Calculated properties

a-InGaZnO4 at a low density of 5.24 g/cm³, O atom (bonded to 3 In and 1 Zn; 2.67 Å from the defect) at interstitial H (charge -1; as a hydroxyl; nearest metals Ga at 2.4 Å, Zn at 2.8 Å, In at 2.9 Å, Ga at 3.0 Å and Ga at 3.2 Å) by LAK on r²SCAN geometries (remark: such values missed their lab check; a learned potential made the glass; it may ionize in a larger cell; metals trap two of the electrons, and in HSE06 such forms are almost never as stable as charge +1; includes a lasting rearrangement of the glass) → ¹⁷O QCC (C_Q) 2.83 MHz